Calculated properties

Formula; System; Functional; Remark; ¹⁷O C_Q [MHz]
a-InGaZnO4 obtained at a quenching rate of 270 K ps⁻¹; "O atom (bonded to 2 Ga and 1 Zn; 3.35 Å from the defect) at interstitial H (charge -1; as a hydroxyl; nearest metals Zn at 2.4 Å, Zn at 2.4 Å, In at 2.5 Å, Ga at 2.6 Å and In at 2.6 Å)"; HSE06 on r2SCAN geometries; "such values missed their lab check; a learned potential made the glass; metals trap two of the electrons, and in HSE06 such forms are almost never as stable as charge +1"; 6.07